DFT results

Y2Zn5Sn (space group No. 63); DFT (r2SCAN); nearest neighbours (Zn–Zn) 2.48 Å; nearest neighbours (Zn–Sn) 2.61 Å; nearest neighbours (Y–Zn) 3.03 Å